Calculated properties

Formula	Symmetry	Functional	Result
Sc2HfN	Immm	DFT (PBEsol)	density of states within about 0.2 eV of the Fermi level 0.812 states/eV per atom; mean Fermi velocity 2.843 10⁵ m/s
Pt2AuIn	P4/mmm	optB86b-vdW	density of states within about 0.2 eV of the Fermi level 0.185 states/eV per atom; mean Fermi velocity 5.012 10⁵ m/s
intermetallic CaSr3Zn2	P4mm, no. 99	optB88-vdW	density of states within about 0.2 eV of the Fermi level 0.811 states/eV per atom
intermetallic Mo2MnVPt4	Cmmm, no. 65	DFT (PBEsol)	density of states within about 0.2 eV of the Fermi level 0.795 states/eV per atom; spin polarisation near the Fermi level 7.34 %; largest spin moment on one atom 2.879 μB